Computed values

- orthorhombic La<sub>2</sub>SrO<sub>4</sub> [Pnma, #62]: DFT-r2SCAN single-crystal elastic constant C11 99.2 GPa, single-crystal elastic constant C12 76.2 GPa, single-crystal elastic constant C13 40.3 GPa, single-crystal elastic constant C22 211 GPa, single-crystal elastic constant C23 77.3 GPa, single-crystal elastic constant C33 142 GPa
- MgMn2(PO4)2F2 [P-1]: r2SCAN+U single-crystal elastic constant C45 -3.1 GPa, single-crystal elastic constant C46 -10.9 GPa, single-crystal elastic constant C56 2.0 GPa